Computed values

compound & case & functional & remark & partial charge of the reacting O atom at the transition state from Bader analysis [e] & partial charge of the reacting Si atom at the transition state from Bader analysis [e] & partial charge of the reacting Ga atom at the transition state from Bader analysis [e] & partial charge of the reacting C atom at the transition state from Bader analysis [e] \\
\hline
amorphous SiO2 with 4.1 OH per nm² & reaction O-[C3H9Si]* + GaMe3 → O-GaMe2* + [C3H9Si]Me (GaMe3 = trimethylgallium) at a full inhibitor layer of (dimethylamino)trimethylsilane (bound by SiMe3(NMe2) + H* → SiC3H9* + C2H7N; 2.8 per nm²), 1.45 nm² cell & r²SCAN+rVV10 & one patch of a glass that a learned potential made; the slab has a lower form & -1.58 & 2.88 & 1.47 & -0.62 \\